| Crystal | Symmetry | Case | Functional | Remark | Result |
|---|---|---|---|---|---|
| AlIr | Pm-3m, #221 | phosphorus at an interstitial site (P(i)), PH3 and H2 partial pressures of 1 bar each, compound formation neglected | r²SCAN+rVV10 on rescaled r²SCAN geometries | not checked against measurements; the real crystal is probably full of vacancies, unlike this ideal one; the small cell strains the interstitial, raising its energy | log₁₀ solubility of P (P/host atomic ratio) at 100 °C -91.1; log₁₀ solubility of P (P/host atomic ratio) at 400 °C -50.0; log₁₀ solubility of P (P/host atomic ratio) at 800 °C -30.8 |
| Si36N22C28H54 model of a-SiCN:H at 39 at% H | - | reaction Si-CH3 + H2S → Si-SH + CH4 of one molecule with one Si-CH3 bond, average of 3 typical bonds | rev-vdW-DF2 on r²SCAN+rVV10 geometries | the same calculation in r2SCAN+rVV10 missed its lab check on reaction energies; the glass is a bond-switching model | energy of reaction (referenced to the free gas and pristine glass, with the byproduct desorbed to the gas phase, negative when favorable) -0.82 eV |
| a-InGaZnO (In:Ga:Zn = 2:1:2) | - | In atom (bonded to 6 O; to 5 O without the defect; 2.70 Å from the defect) at interstitial H (charge +1; as a hydroxyl; nearest metals Zn at 2.5 Å, Zn at 2.5 Å, Zn at 2.5 Å, In at 2.6 Å and In at 2.7 Å) | LAK on r²SCAN geometries | such values missed their lab check, which had only other elements; a learned potential made the glass; the structure isn't a minimum in HSE06 | C_Q (e²qQ/h) of ¹¹⁵In 200 MHz |
| the aqueous reaction H2O2 + Si(OH)(SiH3)2(SnH3) → H2O + Si(OH)(SiH3)(SnH3)(OSiH3) | - | undissociated molecules at 1 mol/L in pure water, no explicit solvent | ωB97M-V/SMD//B3LYP-D4 | checked against only a few measurements | reaction free energy at 25 °C -515.0 kJ mol⁻¹; ΔE_elec of reaction -532.0 kJ mol⁻¹ |
| gaseous Mo(NtBu)2Me2 | - | name: bis(tert-butylimido)dimethylmolybdenum | ωB97M-V//ωB97X-D3(BJ) | - | Mo 4d weight in the excess-electron MO of the relaxed anion 69 %; N 2p weight in the excess-electron MO of the relaxed anion 14 %; H 1s weight in the excess-electron MO of the relaxed anion 5 %; C 2p weight in the excess-electron MO of the relaxed anion 5 %; RMS radius of the excess-electron orbital in the relaxed anion 1.6 angstrom |
| Ca3Ni7B2 | R-3m | - | r²SCAN | - | a_hex 5.101 angstrom; lattice parameter c (hexagonal setting) 21.094 angstrom |
| 4H-SiC | P63mc | vacancy of Si, 4H polytype, charge -3, spin 1/2, on the quasi-cubic site of Si, about Cs symmetry, nucleus: C with 4 Si at 1.88 to 1.90 Å, 2.99 Å from the atom with the most spin, mean of 2 alike | HSE | - | A_iso(¹³C) 4.48 MHz; anisotropic ¹³C HFC A_aniso (A∥ = A_iso + 2A_aniso) 1.35 MHz; net unpaired spin inside the atomic Voronoi polyhedron 0.009 electrons; integrated s spin density inside the atomic PAW sphere 0.001 electrons; Np↑ − Np↓ in the atom's PAW sphere 0.005 electrons |
| Cl in place of one Ru atom 1.3 Å below the Al-terminated RuAl(100) surface | - | - | BEEF-vdW on rescaled rev-vdW-DF2 geometries | the same calculation in rev-vdW-DF2 missed its lab check on pure metals; metastable, as the impurity lies over 1 eV lower away from the site | E_sub (Cl from HCl(g) − ½H2(g), Ru to Ru(s)) 4.13 eV; impurity segregation energy, E(this site) − E(same site type 4.3 Å deep) 0.49 eV |
| bare Mo(110) | - | reaction SiMe(NMe2)3 → SiMe(NMe2)2* + NMe2* (SiMe(NMe2)3 = tris(dimethylamino)(methyl)silane), 1.12 nm² cell | rev-vdW-DF2//r²SCAN+rVV10 | r2SCAN+rVV10 missed its lab check on barriers; the saddle may be that of another motion | activation barrier relative to the adsorbed state 0.02 eV; transition-state energy referenced to the reactants at infinite separation -1.43 eV; maximum barrier from a local minimum on the reaction path 0.38 eV |
| AlCl3 adsorbed on the β-Si3N4(0001) surface bearing 6.0 F and 6.0 NH groups per nm² | - | molecular adsorbate, areal density 0.67 nm⁻² | RPBE-D3//r²SCAN+rVV10 | not checked against measurements | adsorption energy per half Al2Cl6 molecule consumed, free Al2Cl6 as reference -0.29 eV |
| titanium monoaluminide | P4/mmm, #123 | unsupported (111) film with a thickness of 0.46 nm, made, 2 atomic layers thick, transport along [11-2] at 300 K, indices refer to the four-atom unit cell | r²SCAN | not checked against measurements; a lower magnetic state may have been missed; magnetic here, unlike the bulk, perhaps spuriously | ballistic-limit G/W (chemical potential shift Δμ = -0.2 eV) 3.27 G₀/nm; ballistic-limit G/W (chemical potential shift Δμ = -0.1 eV) 3.94 G₀/nm; ballistic-limit G/W (chemical potential shift Δμ = +0.1 eV) 4.65 G₀/nm; ballistic-limit G/W (chemical potential shift Δμ = +0.2 eV) 4.41 G₀/nm |
| W(110) whose terrace holds 5.3 Cl atoms per nm² | - | etch step *WCl4 + *Cl → WCl5(g) (the W is an adatom, and takes Cl from the terrace), surface unit cell of 1.13 nm² | r²SCAN+rVV10 | not checked against measurements; a higher saddle may lie on the way | reaction barrier 0.59 eV; backward barrier from the adsorbed product state 0.14 eV |
| reaction 2 TaCl5(g) + 6 [Al(CH3)2Cl]2(g) → Ta2Al(s) + 11 Al(CH3)Cl2(g) + 13 CH3(g) | - | - | ωB97M-V with measured sublimation enthalpies and rev-vdW-DF2's formation energy of the solid | this method missed its lab check | change in enthalpy on reaction, ΔH, at 298 K 26.35 eV |
| gaseous InF3(NHMe2)⁺ | - | doublet, in loosely held pieces, cation of: (dimethylamine)trifluoroindium | ωB97X-D3(BJ) | - | energy of zero-point vibrations 2.632 eV |
| thermal ALD of Rh on Rh(111) from RhCl3, then O2 | - | doses: 10 Pa for 2 s then 100 Pa for 10 s, with 5 s purges | a mean-field microkinetic model on r²SCAN+rVV10//rev-vdW-DF2 (worse than guessing on published processes) | this model missed its lab check; the slab's lower magnetic state isn't used; no growth of Rh, with solid RhO2 favoured; that may be false, as this functional puts deposition too far uphill | net areal density of Rh atoms added per cycle at 200 °C 0.00 atoms/nm²; net areal density of Rh atoms added per cycle at 300 °C 0.00 atoms/nm²; net areal density of Rh atoms added per cycle at 400 °C 0.12 atoms/nm² |
| ZnCl2(cr) | - | framework structure, space group I-42d, 2 formula units per primitive cell | PBE0-D4//rev-vdW-DF2 | the same calculation in rev-vdW-DF2 missed its lab check on differences between like compounds; melting and decomposition are ignored | log10 of the 25 °C saturation vapor pressure in Pa -11.5; log10 of the 250 °C saturation vapor pressure in Pa -0.8; log10 of the 300 °C saturation vapor pressure in Pa 0.4; log10 of the 350 °C saturation vapor pressure in Pa 1.5; sublimation point at 1 Torr 660 K |